First-principles data

compound, symmetry, system, method, energy relative to the P4mm structure [meV/atom]
cubic lead titanium oxide, Pm-3m, started as Pm-3m, r²SCAN, 30.97